{"compound": "single In adatom on bare CoSi2(111), ending in a Si-Co-Si trilayer", "method": "r2SCAN+rVV10", "closest Si separation at the energetically most favourable adsorption site [angstrom]": 2.80, "Δz from the clean surface's topmost atom, at the most stable binding site [angstrom]": 1.64, "Bader charge at the most stable site [e]": 0.44, "adatom local spin magnetic moment, magnitude, by Hirshfeld analysis at the energetically most favourable site [μ_B]": 0.00}